Calculated properties

With PBE, we obtain for As1 Mg1 P1 V1 in P-3m1, #164 (4 + 4 superlattice) a volume of 17.1 Å³/atom. With SCAN, we obtain for a freestanding sheet of tungsten disulfide (WS2) (two layers, parallel, S over S) a calculated band gap of 1.82 eV. With TPSS, we obtain for Ge1 K2 Sb2 Sn1 in P3m1, #156 (2 + 2 superlattice) a formation energy of -0.31 eV/atom. With PBE+D3(BJ), we obtain for Ge1 O4 Si1 in F-43m, #216 (remark: doubtful) a hole mass (harmonic mean over directions) of 1.731 m_e. With PBE+SOC, we obtain for matlockite-type BaFBr in P4/nmm (remark: doubtful) a hole mass (harmonic mean over directions) of 1.152 m_e. With revPBE, we obtain for As2 Mg1 V1 in P6_3/mmc, #194 a magnetic moment of 0.21 μB/atom. With LDA, we obtain for a sheet of ZrS2 (two layers, parallel, S over Zr) a calculated smallest direct gap of 1.525 eV. With SevenNet-0 (machine-learned potential), we obtain for Co1 Ni1 P2 in P-3m1, #164 a volume of 12.0 Å³/atom. With SevenNet-0 (machine-learned potential), we obtain for Al1 Bi2 O6 Sc1 in R3, #146 (1 + 1 superlattice) a volume of 12.7 Å³/atom. With PBEsol+D3(BJ), we obtain for a freestanding sheet of Ga1 In1 S2 (two layers, parallel, S over S) (remark: doubtful) an ionization potential of 6.33 eV. Calculations on Al4 Ba1 Ca1 Pb2 Si2 in P3m1, #156 (1 + 1 superlattice) with r²SCAN yield a density of states within about 0.4 eV of the Fermi level of 0.239 states/eV per atom. Calculations on Ba2 Se1 Te1 in P4/nmm, #129 (2 + 2 superlattice) with CHGNet 0.3.0 (machine-learned potential) yield a volume of 41.2 Å³/atom. With PW91, we obtain for Ge2 Ti1 Zr1 in Pmn2_1, #31 a density of states within about 0.4 eV of the Fermi level of 0.417 states/eV per atom. With rev-vdW-DF2, we obtain for a freestanding sheet of cadmium bromide (CdBr2) (two layers, parallel, Br over Br) an electron affinity of 4.38 eV. Calculations on Ge2 Ni2 Pt1 Ru1 Si2 in P1, #1 (2 + 2 superlattice) with PBEsol yield a calculated band gap of 0.00 eV. With PET-OMAD-S+D3(BJ) (machine-learned potential), we obtain for a sheet of InTe (two layers, parallel, Te over Te) a binding energy of the two layers of 0.306 J/m². With SCAN, we obtain for fcc Ca in Fm-3m a density of states within about 0.4 eV of the Fermi level of 1.071 states/eV per atom. Calculations on a freestanding sheet of In1 Sb1 Se1 Te2 with PBE+D3(BJ) (remark: doubtful) yield an electron affinity of 4.81 eV. With r²SCAN, we obtain for B2 Fe1 Ni1 in Pmc2_1, #26 a calculated band gap of 0.00 eV. With PBEsol, we obtain for Cs2 S3 Se3 Ta2 in P3m1, #156 (2 + 2 superlattice) a formation energy of -1.07 eV/atom. Calculations on Al2 Ga1 In1 N4 in P222_1, #17 (2 + 2 superlattice) with PBE yield a volume of 12.1 Å³/atom. Calculations on a freestanding sheet of Se1 Te1 W1 (two layers, turned 180°, Te over W) with LDA (remark: doubtful) yield an ionization potential of 5.55 eV. Calculations on As2 Ca2 O1 Sr2 in I4/mmm, #139 (1 + 1 superlattice) with r²SCAN yield a formation energy of -1.79 eV/atom. With PBE+D3(BJ), we obtain for Mg2 S3 Te1 Zn2 in Pmm2, #25 an electron effective mass of 0.19 m_e.